DFT results

monoclinic WMoO₄ (Cm), at 1 GPa by DFT-LDA => calculated minimum direct band gap 1.310 eV
AlAs by WC => calculated minimum direct band gap 1.853 eV [experiment: smallest direct gap 3.0 eV (298 K)]
monoclinic Mg₂GeSiN₄ (Pc), [100] axis strained uniaxially by +1% by PBEsol+D3(BJ) => calculated minimum direct band gap 3.765 eV
orthorhombic Sn₂GeSiO₈ (Cmmm) by HSE => calculated minimum direct band gap 2.851 eV
trigonal ScGe₂SbSe₅ (P3m1), -2.25% biaxial strain parallel to (0001), zero out-of-plane strain by r2SCANh => calculated minimum direct band gap 1.127 eV
monoclinic ZnSiSe₃ (Cm) by HSE06@PBE => calculated minimum direct band gap 1.210 eV
zinc-blende AlP by B3LYP => calculated minimum direct band gap 4.479 eV [experiment: smallest direct gap 3.63 eV (zincblende, at zone centre, extrapolated to 0 K)]
Ge2SbScS5 (P3m1) by PBE0 => calculated minimum direct band gap 1.688 eV
monoclinic Cu₂CdSnO₄ (C2/m), under biaxial strain of +0.75% in the (001) plane by PBE+U+D3(BJ) (remark: doubtful: the gap is so narrow that the bands may be crossed or inverted) => calculated minimum direct band gap 0.373 eV
Ge4STeSe2 (Pm) by PBE0@PBE => calculated minimum direct band gap 1.848 eV
orthorhombic HfSiO₄ (Cmmm) by HSE06@PBE => calculated minimum direct band gap 3.819 eV
beta-LiAlH₄ by HSE => calculated minimum direct band gap 4.901 eV
alpha-SnO (P4/nmm) by r2SCAN+D3(BJ)-ATM (remark: doubtful: the gap is so narrow that the bands may be crossed or inverted) => calculated minimum direct band gap 2.288 eV [experiment: smallest direct gap 2.27 eV]
tetragonal Cd₂SSe (P-4m2), under biaxial strain of +3% in the (001) plane by GW (G0W0 from LDA) => calculated minimum direct band gap 1.358 eV
KCl, under biaxial strain of -2.4% in the (001) plane by WC => calculated minimum direct band gap 5.105 eV [experiment: unstrained KCl (NaCl structure, Fm-3m): band gap 8.5 eV (approximate value)]
K3SI (R3) by GW (G0W0 from PBE) => calculated minimum direct band gap 3.489 eV